First-principles data

crystal, space group, system, method, remark, ionisation energy [eV]
Zn₃CdS₂Se₂, Cm, "(010) face, slab thickness = 4.0 Å", hybrid DFT (HSE06), -, 6.6
Cd₂STe, Pmn2₁, "(100) face, slab thickness = 6.5 Å", BLYP+D3, -, 5.2
PdTi₂S₆, P1̄, "2D form, 2-layer slab", r2SCAN+D3(BJ), -, 5.8
CdK₂CsF₅, Immm, "(010) face, slab thickness = 9.6 Å", DFT (PBEsol), -, 6.5
TiMgLi₂O₄, I4̄m2, "(100) face, slab thickness = 10.1 Å", hybrid DFT (HSE06), -, 6.6
Mg2Cd2S3Te, P3m1, "(11-20) surface, 8.4 Å film", hybrid DFT (HSE06), -, 6.0
TiZrGe₂O₈, Cmm2, "(010) face, slab thickness = 9.8 Å", HISS, -, 8.8
InSb2Se, P-1, "(010) surface, 20.9 Å film", DFT (PBEsol), "doubtful: the cells may differ in a second way, such as a distortion that only some of them made, so their differences needn't come from the stated change", 4.7
TaYN₂O, Pmc2₁, "(110) face, slab thickness = 12.5 Å", DFT (PBEsol), -, 5.9
beta-NaFeO2-type InLiS₂, -, "(100) face, slab thickness = 10.3 Å", MVS, -, 6.3
CaMnF6, C2/m, "(010) surface, 5.7 Å film", hybrid DFT (HSE06), -, 10.2
HgCd₄S₄Te, Cm, "(010) face, slab thickness = 8.4 Å", DFT (PBEsol), -, 5.7